Simulation summary

Task: estimate the binary-encounter-Bethe (BEB) theory on Hartree-Fock orbitals with an ωB97M-V threshold result for gaseous Nb(SH)3 (name: tris(sulfanyl)niobium) (remark: not checked against measurements).
Answer: total ionisation cross section σ_ion for 8 eV electrons 0.0120 Å² and total ionisation cross section σ_ion for 10 eV electrons 0.231 Å²